DFT results

At the r2SCAN+rVV10 with HSE06 band edges level, ZrO<sub>2</sub> (−111) (baddeleyite type) with a Cu (001) overlayer shows a barrier height Φ<sub>Bn</sub> of 1.44 eV. Measurements on Cu on ZrO2 find a Schottky barrier for electrons of 3.25 eV (ALD film on (100) Si, internal photoemission).